Computed values

amorphous HfO2 surface with OH at an areal density of 6.7 nm⁻², surface Hf atom (bonded to 6 O, and to N of the adsorbate; 3.3 Å below the adsorbate-free surface's top heavy atom) beside intact adsorbed 1,2,4-triazole, 0.84 nm⁻² coverage by r2SCAN ΔSCF on r2SCAN+rVV10 geometries (remark: its lab check passed, but had no case like this; one small patch, and a learned potential made the glass; less sure for a transition metal in a compound) -> core-level Hf 4f7/2 binding-energy shift (relative to the substrate's own line) 0.29 eV, initial-state part of the Hf 4f7/2 shift (relative to the substrate's own line) 0.20 eV, final-state (screening) part of the Hf 4f7/2 shift (relative to the substrate's own line) 0.09 eV